Relaxed structures from a DFT study of an As vacancy near the interface of HfO2 on GaAs(110)

They can include metastable forms and reference structures, such as a clean host or a free molecule. Learned potentials proposed many of the starting structures, and made any amorphous part.

A periodic cell (As47Ga48H4Hf39O78, charge +1), relaxed in r2SCAN:
216
Lattice="11.3358 0 0 0 12.0234 0 -0.0142 0.5917 27.5038" pbc="T T T"
As 7.034 0.127 0.029
Ga 8.188 2.288 0.119
As 1.235 0.12 0.32
As 6.872 4.386 0.291
Ga 2.814 2.07 0.467
As 1.303 4.058 0.468
Ga 8.677 10.378 0.502
Ga 8.492 6.165 0.64
Ga 2.653 10.167 0.583
As 1.284 8.092 0.728
As 7.317 8.319 0.683
Ga 2.618 6.04 0.82
Ga 5.83 0.211 2.241
As 9.801 2.203 2.238
Ga 11.33 0.246 2.424
Ga 5.641 4.193 2.439
As 4.297 10.258 2.399
As 4.271 2.14 2.46
Ga 11.305 4.105 2.53
Ga 5.681 8.248 2.55
As 4.29 6.22 2.561
As 9.937 6.155 2.587
As 9.938 10.263 2.585
Ga 11.244 8.216 2.716
As 7.063 0.203 4.404
Ga 8.504 2.192 4.354
Ga 2.848 10.268 4.431
As 1.402 0.236 4.46
Ga 2.889 2.19 4.495
As 1.429 4.179 4.541
As 7.056 4.175 4.461
Ga 8.463 6.174 4.538
Ga 8.47 10.239 4.542
Ga 2.833 6.203 4.569
As 1.45 8.232 4.587
As 7.079 8.209 4.557
Ga 5.665 0.219 6.427
As 9.906 2.222 6.415
Ga 11.318 0.214 6.485
As 4.236 2.213 6.537
Ga 5.656 4.206 6.489
As 9.916 6.211 6.519
Ga 5.639 8.222 6.542
As 4.242 10.241 6.462
As 9.911 10.214 6.538
Ga 0.013 4.208 6.588
As 4.236 6.203 6.601
Ga 0.003 8.219 6.565
As 7.119 0.21 8.415
Ga 8.512 2.249 8.44
As 1.4 0.213 8.508
Ga 2.778 2.229 8.522
As 7.048 4.226 8.511
Ga 8.468 6.228 8.489
As 1.449 8.211 8.547
Ga 2.824 10.246 8.469
As 7.023 8.216 8.572
Ga 8.502 10.202 8.555
As 1.378 4.238 8.699
Ga 2.846 6.194 8.662
As 9.997 2.292 10.423
Ga 5.705 12.209 10.39
Ga 0.013 0.256 10.533
As 4.266 2.204 10.481
Ga 5.611 4.266 10.525
As 9.87 6.25 10.488
Ga 0.017 8.185 10.518
As 4.208 10.245 10.488
As 9.994 10.227 10.541
Ga 5.552 8.19 10.575
As 4.091 6.171 10.821
Ga 0.035 4.325 10.85
As 7.275 12.258 12.282
Ga 8.56 2.313 12.361
As 7.094 4.238 12.449
Ga 8.379 6.312 12.419
As 7.029 8.317 12.506
Ga 2.765 10.24 12.482
Ga 8.574 10.198 12.514
Ga 3.206 1.8 12.6
As 1.391 8.215 12.605
As 1.366 12.252 12.645
Ga 2.888 6.387 13.293
Ga 0.16 4.719 13.486
Ga 5.656 12.113 13.984
As 10.284 2.491 14.152
As 9.757 6.227 14.398
Ga 11.098 8.292 14.408
As 4.125 10.257 14.446
Ga 5.808 4.168 14.506
O 1.566 5.507 14.619
Ga 5.801 8.443 14.601
Ga 11.133 12.27 14.64
As 4.338 2.155 14.658
As 9.725 10.291 14.716
As 4.634 6.293 14.957
H 9.368 2.753 15.341
O 6.442 11.675 15.633
H 6.703 8.734 15.838
O 7.093 4.086 15.934
O 0.449 8.06 16.255
O 0.101 0.683 16.513
Hf 1.621 6.272 16.566
Hf 8.392 5.595 16.722
Hf 4.404 11.884 16.696
O 8.7 7.867 17.177
O 9.078 3.801 17.343
Hf 10.28 9.039 17.34
O 6.57 6.246 17.42
Hf 7.291 11.603 17.388
O 3.094 1.162 17.483
O 5.873 1.177 17.51
O 2.858 4.859 17.455
O 2.75 10.715 17.501
O 8.539 1.298 17.588
Hf 10.406 2.298 17.604
Hf 6.943 2.854 17.609
O 3.105 7.429 17.595
O 0.202 5.541 17.696
O 5.088 3.778 17.799
O 5.397 10.497 17.848
O 9.024 10.635 17.837
Hf 4.626 5.914 17.9
Hf 1.309 12.154 18.067
O 1.09 2.453 18.163
Hf 3.19 3.025 18.326
Hf 3.683 9.23 18.499
O 8.771 5.949 18.717
O 0.096 10.386 18.695
Hf 7.425 7.545 18.89
O 10.679 7.869 19.007
O 10.815 0.931 19.111
O 5.241 7.736 19.136
Hf 10.637 5.808 19.489
O 7.304 11.803 19.478
O 7.18 3.215 19.634
O 10.47 3.49 19.634
Hf 9.365 11.669 19.631
O 7.661 9.263 19.819
O 4.903 5.22 19.917
O 2.16 9.014 19.867
O 1.928 0.673 19.978
O 4.315 2.162 20.009
O 2.225 3.809 19.974
O 4.172 10.356 20.214
Hf 0.741 2.408 20.426
Hf 0.17 9.067 20.373
Hf 6.265 10.477 20.587
O 7.239 6.809 20.776
Hf 8.803 3.42 20.916
Hf 5.53 3.451 20.914
O 0.677 6.382 20.932
O 8.974 1.263 20.962
O 9.451 5.314 21.141
O 10.155 10.554 21.085
Hf 3.493 0.586 21.23
Hf 5.25 6.762 21.234
O 3.291 7.063 21.447
Hf 2.26 5.181 21.531
O 5.434 12.118 21.556
O 10.037 8.025 21.702
O 5.298 8.809 21.832
Hf 3.131 9.16 21.754
O 0.178 1.288 22.081
O 0.909 3.694 22.089
O 7.25 4.351 22.076
O 4.12 4.302 22.197
O 1.145 8.892 22.233
O 7.532 10.842 22.292
Hf 8.213 6.274 22.523
O 2.898 1.882 22.558
O 3.062 11.067 22.57
O 5.936 2.334 22.667
Hf 9.201 9.581 22.746
O 9.338 3.013 22.84
Hf 9.679 0.913 22.87
O 5.87 6.503 23.15
Hf 0.191 7.245 23.079
O 7.748 8.258 23.306
O 1.758 5.886 23.36
Hf 6.265 12.277 23.356
O 10.003 6.021 23.59
Hf 0.954 2.426 23.746
O 10.029 11.153 23.801
Hf 4.23 3.067 23.922
Hf 5.811 8.649 23.875
O 3.537 8.811 23.932
O 7.907 1.15 24.017
Hf 7.598 3.201 23.983
O 10.253 8.592 24.193
O 5.54 10.61 24.26
O 7.817 5.34 24.446
O 4.606 0.974 24.454
O 10.719 1.461 24.614
Hf 3.428 11.407 24.558
O 1.723 12.454 24.668
O 2.442 3.227 24.822
O 4.005 5.072 24.754
O 0.189 4.227 24.903
O 5.918 3.548 24.985
Hf 5.825 5.699 25.172
O 0.887 7.276 25.166
Hf 2.035 5.266 25.286
O 0.953 9.879 25.336
Hf 9.809 5.091 25.373
Hf 11.305 11.679 25.408
O 5.705 7.637 25.536
Hf 2.557 8.55 25.667
O 8.797 3.386 25.778
Hf 10.727 8.583 26.103
O 3.416 10.33 26.308
O 3.11 6.781 26.435
O 9.729 6.787 26.568
O 10.001 10.436 26.611
H 3.863 2.645 26.825
H 6.39 8.877 27

A periodic cell (As47Ga48H4Hf39O78, charge +2, net moment 1 μB), relaxed in r2SCAN:
216
Lattice="11.3358 0 0 0 12.0234 0 -0.0142 0.5917 27.5038" pbc="T T T"
Ga 8.203 2.268 0.117
As 1.259 0.114 0.303
As 6.899 4.375 0.293
Ga 2.84 2.054 0.435
As 1.327 4.042 0.447
Ga 8.691 10.382 0.493
Ga 8.501 6.166 0.639
Ga 2.667 10.162 0.58
As 1.306 8.086 0.731
As 7.342 8.322 0.654
Ga 2.63 6.029 0.812
Ga 5.848 0.188 2.198
As 9.821 2.179 2.194
Ga 0.022 0.232 2.398
As 4.305 2.12 2.417
Ga 5.661 4.175 2.418
As 4.32 10.242 2.373
Ga 11.312 4.086 2.472
As 4.325 6.208 2.513
Ga 5.704 8.239 2.502
As 9.958 6.14 2.566
As 9.967 10.255 2.56
Ga 11.254 8.202 2.7
Ga 8.518 2.158 4.29
As 1.442 0.211 4.42
As 7.087 0.171 4.35
Ga 2.924 2.161 4.438
As 7.087 4.148 4.425
As 1.472 4.152 4.432
Ga 2.873 10.237 4.39
Ga 2.86 6.185 4.49
Ga 8.479 6.153 4.501
As 7.114 8.193 4.495
Ga 8.499 10.221 4.5
As 1.475 8.208 4.554
As 9.938 2.181 6.323
Ga 0.022 0.187 6.428
Ga 5.694 0.169 6.361
Ga 0.034 4.172 6.422
Ga 5.691 4.168 6.442
As 4.269 10.201 6.415
As 4.287 2.167 6.471
As 4.291 6.18 6.493
As 9.95 6.177 6.463
Ga 0.021 8.192 6.518
Ga 5.685 8.2 6.466
As 9.952 10.197 6.485
Ga 8.526 2.176 8.318
Ga 2.828 2.169 8.431
Ga 2.848 10.211 8.409
As 7.13 12.176 8.355
As 1.449 4.184 8.452
As 7.11 4.177 8.452
Ga 2.847 6.182 8.47
Ga 8.539 6.175 8.452
As 1.461 8.186 8.503
As 7.116 8.192 8.467
Ga 8.562 10.18 8.496
As 1.426 12.196 8.462
As 10.012 2.196 10.283
Ga 5.709 12.168 10.33
As 4.278 2.175 10.428
Ga 5.664 8.256 10.431
As 4.206 10.22 10.439
Ga 0.117 4.174 10.51
Ga 5.686 4.181 10.458
As 4.274 6.184 10.503
As 9.971 6.153 10.453
Ga 0.069 8.13 10.504
As 10.026 10.156 10.512
Ga 0.043 12.205 10.493
Ga 8.528 2.255 12.162
As 7.285 12.183 12.212
Ga 8.388 6.238 12.288
As 7.099 4.184 12.44
As 7.035 8.255 12.428
Ga 8.603 10.136 12.488
Ga 2.783 10.199 12.468
Ga 3.225 1.797 12.56
As 1.456 8.107 12.588
As 1.391 12.234 12.623
Ga 3.27 6.466 12.709
Ga 5.712 12.064 13.964
As 10.022 2.309 14.114
As 9.512 6.458 14.398
As 4.166 10.214 14.413
Ga 5.843 4.117 14.547
Ga 11.202 8.246 14.457
Ga 5.717 8.282 14.503
As 4.39 2.079 14.625
Ga 11.179 12.239 14.631
As 9.813 10.233 14.675
As 4.419 6.145 14.806
Ga 10.763 4.506 14.955
H 8.919 2.204 15.147
O 1.083 5.128 15.319
O 6.496 11.707 15.628
H 6.64 8.492 15.736
O 7.17 4.034 16.086
O 0.384 8.055 16.339
O 0.096 0.739 16.504
Hf 8.368 5.651 16.701
Hf 4.33 11.886 16.655
O 9.834 4.117 16.752
Hf 1.604 6.29 16.785
O 8.641 7.901 17.235
O 6.515 6.278 17.421
Hf 10.222 9.086 17.374
Hf 7.224 11.613 17.422
O 5.76 1.137 17.547
O 3.045 1.183 17.456
O 2.727 10.733 17.503
O 8.489 1.532 17.601
Hf 10.427 2.349 17.562
O 2.879 4.914 17.637
O 3.24 7.491 17.595
Hf 6.749 2.805 17.701
O 5.014 3.794 17.819
O 5.38 10.496 17.786
O 9.016 10.757 17.793
Hf 4.629 5.941 18.026
O 0.382 5.68 18.123
Hf 1.282 12.179 18.089
O 1.068 2.485 18.192
Hf 3.139 3.032 18.389
Hf 3.699 9.27 18.51
O 8.727 5.837 18.676
O 0.067 10.398 18.702
Hf 7.405 7.539 18.928
O 10.803 0.934 19.115
O 10.521 7.947 19.096
O 5.264 7.751 19.223
O 7.281 11.837 19.496
O 10.364 3.489 19.599
Hf 10.555 5.929 19.647
O 7.123 3.228 19.665
Hf 9.353 11.698 19.657
O 7.642 9.297 19.783
O 2.146 9.043 19.873
O 1.921 0.713 19.983
O 4.318 2.177 20.031
O 2.203 3.781 20.044
O 4.914 5.233 19.977
O 4.198 10.361 20.225
Hf 0.669 2.432 20.433
Hf 0.155 9.111 20.41
Hf 6.272 10.491 20.642
O 7.258 6.825 20.82
Hf 8.758 3.411 20.937
O 8.953 1.267 20.979
Hf 5.497 3.463 21.008
O 0.651 6.437 21.05
O 10.139 10.579 21.112
O 9.407 5.292 21.228
Hf 3.474 0.616 21.257
Hf 5.255 6.794 21.28
O 3.287 7.07 21.454
Hf 2.237 5.189 21.569
O 5.416 12.13 21.592
O 10.022 8.041 21.732
Hf 3.122 9.171 21.763
O 5.299 8.828 21.871
O 0.157 1.294 22.084
O 0.843 3.717 22.1
O 7.207 4.35 22.116
O 4.082 4.304 22.251
O 1.136 8.924 22.256
O 7.525 10.85 22.319
O 2.882 1.899 22.589
Hf 8.182 6.277 22.597
O 3.051 11.076 22.57
O 5.909 2.329 22.72
Hf 9.191 9.583 22.785
Hf 9.664 0.912 22.893
O 9.308 3.006 22.856
Hf 0.19 7.26 23.109
O 5.87 6.51 23.189
O 1.762 5.891 23.392
O 7.736 8.271 23.358
Hf 6.243 12.281 23.398
O 9.986 6.052 23.632
Hf 0.929 2.444 23.751
O 10.021 11.158 23.823
Hf 5.793 8.656 23.923
O 3.529 8.82 23.938
O 7.895 1.143 24.044
Hf 4.21 3.054 23.988
Hf 7.591 3.194 24.028
O 10.251 8.608 24.222
O 5.529 10.612 24.292
O 4.581 0.965 24.491
O 7.803 5.335 24.491
O 10.708 1.465 24.622
Hf 3.4 11.397 24.57
O 1.713 12.461 24.667
O 2.409 3.227 24.848
O 3.999 5.053 24.798
O 0.171 4.234 24.906
O 5.912 3.54 25.03
Hf 5.81 5.692 25.221
O 0.887 7.284 25.188
Hf 2.026 5.264 25.312
O 0.966 9.888 25.343
Hf 9.805 5.094 25.4
Hf 11.308 11.681 25.417
O 5.67 7.633 25.573
Hf 2.561 8.546 25.682
O 8.804 3.372 25.787
Hf 10.738 8.586 26.128
O 3.428 10.321 26.316
O 3.116 6.775 26.436
O 9.744 6.791 26.585
O 10.019 10.443 26.623
H 3.886 2.632 26.787
H 6.423 8.883 26.966
As 7.032 0.705 27.501

A periodic cell (As47Ga48H4Hf39O78, charge +1), relaxed in r2SCAN:
216
Lattice="11.3358 0 0 0 12.0234 0 -0.0142 0.5917 27.5038" pbc="T T T"
As 7.069 0.105 0.008
Ga 8.22 2.266 0.12
As 1.275 0.107 0.305
As 6.916 4.376 0.292
Ga 2.862 2.047 0.432
As 1.349 4.035 0.456
Ga 8.711 10.374 0.508
Ga 2.686 10.157 0.584
Ga 8.53 6.155 0.659
As 1.317 8.082 0.73
As 7.366 8.308 0.67
Ga 2.647 6.027 0.814
Ga 5.874 0.172 2.215
As 9.849 2.165 2.205
Ga 0.053 0.216 2.413
As 4.329 2.105 2.412
Ga 5.687 4.162 2.428
As 4.343 10.224 2.38
Ga 0.011 4.069 2.499
As 4.343 6.192 2.521
Ga 5.728 8.219 2.522
As 9.989 6.122 2.587
As 9.994 10.237 2.571
Ga 11.286 8.187 2.718
Ga 8.55 2.137 4.311
As 7.119 0.146 4.362
As 1.474 0.184 4.438
Ga 2.957 2.137 4.443
As 7.116 4.128 4.435
Ga 2.914 10.21 4.418
As 1.499 4.125 4.469
Ga 8.514 6.128 4.534
Ga 2.889 6.159 4.514
As 7.144 8.167 4.514
Ga 8.532 10.197 4.519
As 1.503 8.185 4.574
As 9.969 2.151 6.343
Ga 5.739 0.138 6.386
As 4.315 10.161 6.444
Ga 0.058 0.157 6.46
As 4.332 2.131 6.458
Ga 0.071 4.137 6.485
Ga 5.731 4.138 6.464
As 4.317 6.144 6.518
As 9.985 6.142 6.501
Ga 5.735 8.148 6.508
Ga 0.048 8.165 6.547
As 9.976 10.171 6.506
Ga 2.898 2.15 8.428
Ga 8.579 2.15 8.36
Ga 2.858 10.189 8.424
As 7.155 12.158 8.394
As 1.479 4.13 8.518
As 7.147 4.142 8.48
Ga 2.86 6.138 8.499
As 7.182 8.114 8.508
As 1.481 8.154 8.531
Ga 8.569 10.141 8.516
As 1.45 12.181 8.491
Ga 8.653 6.084 8.555
As 10.083 2.178 10.319
Ga 5.682 8.233 10.44
As 4.229 10.204 10.442
Ga 5.697 12.177 10.357
As 4.247 2.148 10.463
Ga 5.673 4.128 10.46
As 4.295 6.165 10.521
Ga 0.069 8.047 10.534
As 10.024 10.085 10.521
Ga 0.026 12.135 10.527
As 10.145 5.955 10.555
Ga 0.506 3.913 10.818
Ga 8.536 2.25 12.154
As 7.275 12.188 12.234
Ga 8.434 6.196 12.271
Ga 2.679 2.369 12.376
As 7.093 4.171 12.447
As 7.061 8.22 12.425
Ga 8.584 10.129 12.487
Ga 2.796 10.238 12.465
As 1.472 8.124 12.599
As 1.405 12.258 12.604
Ga 3.259 6.449 12.722
Ga 5.603 12.193 13.907
As 10.021 2.315 14.125
As 9.499 6.466 14.412
Ga 11.196 8.256 14.447
As 4.18 10.238 14.397
As 4.203 2.146 14.471
Ga 5.764 4.084 14.524
Ga 5.729 8.304 14.491
Ga 11.192 12.233 14.575
As 9.803 10.24 14.674
As 4.43 6.171 14.816
Ga 10.756 4.515 14.954
H 8.919 2.201 15.16
O 1.075 5.141 15.322
O 6.413 11.85 15.606
H 6.647 8.53 15.728
O 7.146 4.032 16.09
O 0.374 8.072 16.34
O 0.081 0.739 16.487
Hf 4.305 11.94 16.609
Hf 8.346 5.638 16.688
O 9.819 4.123 16.756
Hf 1.59 6.315 16.774
O 8.624 7.922 17.233
O 3.017 1.214 17.442
O 6.503 6.294 17.421
Hf 10.2 9.106 17.352
Hf 7.183 11.634 17.381
Hf 10.406 2.337 17.52
O 2.704 10.764 17.481
O 5.715 1.157 17.578
O 8.461 1.541 17.59
O 2.862 4.941 17.636
O 3.228 7.519 17.59
Hf 6.721 2.815 17.697
O 5.359 10.514 17.731
O 4.996 3.821 17.831
O 8.977 10.772 17.768
Hf 4.614 5.965 18.013
O 0.373 5.701 18.117
Hf 1.265 12.2 18.07
O 1.04 2.502 18.181
Hf 3.121 3.057 18.372
Hf 3.688 9.307 18.477
O 8.714 5.851 18.668
O 0.029 10.42 18.692
Hf 7.401 7.552 18.913
O 10.776 0.951 19.096
O 10.509 7.961 19.089
O 5.256 7.771 19.215
O 7.254 11.846 19.466
O 10.348 3.511 19.602
Hf 10.54 5.94 19.633
Hf 9.327 11.705 19.627
O 7.106 3.244 19.663
O 7.637 9.309 19.786
O 2.129 9.078 19.856
O 1.902 0.728 19.973
O 4.297 2.198 20.031
O 2.184 3.796 20.032
O 4.892 5.254 19.979
O 4.194 10.378 20.198
Hf 0.647 2.449 20.412
Hf 0.135 9.134 20.393
Hf 6.264 10.507 20.629
O 7.247 6.839 20.813
Hf 8.744 3.421 20.925
O 8.931 1.275 20.964
Hf 5.481 3.483 21.001
O 0.635 6.441 21.048
O 10.117 10.598 21.1
Hf 3.459 0.634 21.241
O 9.39 5.307 21.222
Hf 5.245 6.823 21.262
O 3.273 7.087 21.447
Hf 2.227 5.199 21.56
O 5.401 12.142 21.582
O 10.012 8.057 21.725
Hf 3.106 9.187 21.739
O 5.283 8.851 21.863
O 0.143 1.305 22.068
O 0.835 3.725 22.092
O 7.195 4.362 22.114
O 1.124 8.937 22.242
O 4.061 4.304 22.252
O 7.517 10.868 22.308
O 2.869 1.903 22.588
Hf 8.169 6.287 22.586
O 3.042 11.086 22.552
O 5.897 2.341 22.713
O 9.299 3.011 22.843
Hf 9.18 9.595 22.776
Hf 9.653 0.916 22.872
Hf 0.182 7.271 23.096
O 5.852 6.524 23.179
O 7.722 8.286 23.349
O 1.754 5.9 23.385
Hf 6.233 12.293 23.385
O 9.976 6.065 23.624
Hf 0.922 2.448 23.735
O 10.015 11.166 23.814
Hf 5.778 8.665 23.914
O 3.518 8.841 23.932
O 7.886 1.152 24.032
Hf 4.2 3.058 23.985
Hf 7.583 3.201 24.019
O 10.241 8.617 24.218
O 5.525 10.622 24.281
O 4.571 0.968 24.483
O 7.792 5.347 24.484
O 10.703 1.47 24.608
Hf 3.394 11.393 24.555
O 1.708 12.461 24.656
O 2.396 3.234 24.841
O 3.991 5.056 24.795
O 0.162 4.247 24.904
O 5.906 3.548 25.023
Hf 5.803 5.7 25.212
O 0.885 7.293 25.18
Hf 2.017 5.27 25.307
O 0.965 9.894 25.337
Hf 9.795 5.104 25.39
Hf 11.304 11.689 25.408
O 5.662 7.642 25.567
Hf 2.558 8.551 25.68
O 8.799 3.378 25.775
Hf 10.739 8.591 26.121
O 3.431 10.325 26.309
O 3.115 6.778 26.429
O 9.754 6.791 26.586
O 10.025 10.448 26.62
H 3.892 2.625 26.768
H 6.452 8.856 26.977

A periodic cell (As47Ga48H4Hf39O78, charge -1), relaxed in r2SCAN:
216
Lattice="11.3358 0 0 0 12.0234 0 -0.0142 0.5917 27.5038" pbc="T T T"
As 7.044 0.149 0.03
Ga 8.205 2.307 0.112
As 1.236 0.138 0.314
As 6.884 4.402 0.288
Ga 2.814 2.09 0.472
As 1.3 4.075 0.46
Ga 8.691 10.396 0.49
Ga 8.502 6.183 0.631
Ga 2.648 10.179 0.573
As 1.275 8.107 0.716
As 7.327 8.341 0.667
Ga 2.617 6.058 0.803
Ga 5.836 0.242 2.243
As 9.806 2.228 2.244
Ga 0.007 0.277 2.425
Ga 5.652 4.219 2.435
As 4.296 10.288 2.389
As 4.274 2.17 2.467
Ga 11.311 4.132 2.525
As 4.298 6.249 2.529
Ga 5.688 8.282 2.531
As 9.937 6.183 2.586
As 9.946 10.294 2.577
Ga 11.249 8.244 2.711
As 7.062 0.242 4.407
Ga 8.516 2.224 4.373
Ga 2.854 10.308 4.433
As 1.411 0.277 4.463
Ga 2.9 2.23 4.516
As 1.434 4.216 4.525
As 7.061 4.207 4.458
Ga 2.841 6.241 4.533
Ga 8.465 6.21 4.545
As 7.085 8.253 4.535
Ga 8.479 10.285 4.539
As 1.452 8.27 4.581
Ga 5.678 0.273 6.449
As 9.915 2.261 6.435
Ga 0.008 0.268 6.508
Ga 5.667 4.231 6.495
As 4.257 6.247 6.54
As 9.912 6.249 6.524
Ga 5.639 8.284 6.518
As 4.238 10.298 6.467
As 9.918 10.283 6.53
As 4.229 2.253 6.572
Ga 0.025 4.251 6.582
Ga 11.323 8.268 6.559
As 1.391 0.276 8.546
As 7.088 0.282 8.458
Ga 8.54 2.288 8.496
As 7.068 4.254 8.505
Ga 2.802 6.246 8.537
Ga 8.475 6.275 8.521
As 1.429 8.269 8.53
As 7.076 8.301 8.5
Ga 2.81 10.305 8.483
Ga 2.8 2.288 8.607
Ga 8.521 10.298 8.562
As 1.361 4.283 8.678
Ga 5.608 0.285 10.435
As 10.025 2.37 10.493
Ga 5.617 4.187 10.508
As 4.279 6.257 10.52
As 9.838 6.313 10.531
Ga 0.016 8.227 10.53
Ga 5.652 8.334 10.498
As 4.175 10.296 10.505
Ga 0.017 0.314 10.618
As 10 10.274 10.551
As 4.119 2.258 10.673
Ga 0.057 4.449 10.892
As 7.269 12.246 12.237
Ga 8.534 2.317 12.404
As 7.054 4.24 12.45
Ga 8.398 6.28 12.531
As 7.029 8.294 12.491
Ga 8.558 10.179 12.528
Ga 2.704 10.305 12.521
As 1.403 8.184 12.593
As 1.359 0.307 12.707
Ga 3.276 6.63 12.707
Ga 2.798 2.355 12.908
Ga 1.224 4.334 13.26
Ga 5.696 12.118 13.978
As 9.81 5.922 14.414
Ga 11.052 7.999 14.407
As 4.134 10.27 14.43
Ga 5.749 4.138 14.511
Ga 5.715 8.376 14.542
As 9.701 2.155 14.572
Ga 11.045 12.163 14.587
As 4.424 2.06 14.695
As 9.8 10.086 14.661
As 4.432 6.244 14.785
O 1.39 5.238 14.882
H 8.494 1.386 15.09
O 6.51 11.604 15.618
H 6.613 8.573 15.798
O 7.032 4.106 15.951
O 0.44 7.967 16.264
O 0.134 0.597 16.488
Hf 1.611 6.188 16.563
Hf 8.363 5.555 16.675
Hf 4.411 11.889 16.66
O 8.677 7.883 17.193
Hf 10.276 9.018 17.29
O 9.013 3.749 17.361
O 6.531 6.279 17.402
Hf 7.268 11.549 17.398
O 3.117 1.137 17.504
O 5.911 1.144 17.5
Hf 10.403 2.271 17.484
O 2.909 4.843 17.498
O 2.764 10.699 17.479
Hf 6.968 2.834 17.617
O 3.187 7.422 17.595
O 8.579 1.241 17.727
O 0.229 5.479 17.779
O 5.411 10.47 17.831
O 9.02 10.608 17.824
O 5.125 3.758 17.87
Hf 4.636 5.907 17.967
Hf 1.317 12.142 18.041
O 1.094 2.46 18.118
Hf 3.207 3.004 18.321
Hf 3.696 9.224 18.474
O 8.766 5.932 18.696
O 0.101 10.389 18.667
Hf 7.439 7.528 18.873
O 10.688 7.872 18.998
O 10.858 0.951 19.085
O 5.251 7.728 19.193
Hf 10.626 5.816 19.49
O 7.3 11.777 19.503
Hf 9.375 11.718 19.561
O 7.177 3.211 19.655
O 10.479 3.52 19.665
O 7.644 9.228 19.848
O 2.162 9.016 19.853
O 1.943 0.676 19.973
O 4.334 2.138 20.034
O 2.246 3.778 19.974
O 4.869 5.223 19.957
O 4.18 10.354 20.211
Hf 0.163 9.098 20.336
Hf 0.732 2.407 20.377
Hf 6.272 10.466 20.598
O 7.241 6.781 20.779
O 8.982 1.276 20.945
Hf 5.534 3.445 20.923
Hf 8.814 3.423 20.898
O 0.679 6.36 20.959
O 10.135 10.58 21.047
Hf 3.493 0.579 21.227
O 9.438 5.322 21.158
Hf 5.259 6.791 21.23
Hf 2.275 5.163 21.519
O 3.291 7.064 21.459
O 5.429 12.1 21.585
O 10.045 8.035 21.674
Hf 3.125 9.159 21.733
O 5.293 8.818 21.854
O 0.188 1.285 22.06
O 0.931 3.684 22.083
O 7.247 4.341 22.093
O 4.115 4.271 22.222
O 1.14 8.905 22.214
O 7.532 10.839 22.316
Hf 8.209 6.265 22.521
O 2.912 1.856 22.587
O 3.059 11.055 22.571
O 5.947 2.321 22.68
Hf 9.207 9.587 22.711
Hf 9.691 0.913 22.835
O 9.347 3.009 22.832
Hf 0.201 7.239 23.036
O 5.873 6.506 23.156
O 7.755 8.262 23.297
O 1.774 5.883 23.353
Hf 6.277 12.269 23.368
O 10.009 6.036 23.59
Hf 0.974 2.416 23.718
O 10.047 11.153 23.776
Hf 4.237 3.051 23.936
Hf 5.824 8.65 23.881
O 3.541 8.816 23.937
O 7.925 1.145 24.014
Hf 7.607 3.193 23.97
O 10.254 8.598 24.166
O 5.549 10.605 24.284
O 7.827 5.334 24.448
O 4.618 0.965 24.478
O 10.731 1.462 24.591
Hf 3.436 11.398 24.55
O 1.731 12.445 24.671
O 2.442 3.223 24.825
O 4.013 5.062 24.769
O 0.195 4.232 24.895
O 5.933 3.544 24.99
O 0.887 7.281 25.148
Hf 5.835 5.695 25.16
Hf 2.037 5.265 25.269
O 0.951 9.882 25.323
Hf 9.82 5.096 25.363
Hf 11.304 11.686 25.385
O 5.72 7.632 25.541
Hf 2.549 8.552 25.653
O 8.814 3.388 25.781
Hf 10.725 8.589 26.067
O 3.41 10.331 26.308
O 3.107 6.788 26.424
O 9.732 6.796 26.559
O 9.998 10.445 26.592
H 3.87 2.668 26.835
H 6.406 8.905 26.979
